TASK on r²SCAN geometries run on AlN:Se (P63mc, [Se] = 1.3×10²¹ cm⁻³, 2.78% of N sites), neutral dopants repeated periodically, r2SCAN lattice constants of the undoped host, site symmetry m (Cs), SOC neglected (remark: not checked against measurements) finished: Se-projected weight of the conduction-band edge = 0.9 %, CBM exchange splitting ΔEex (minority − majority) = -0.120 eV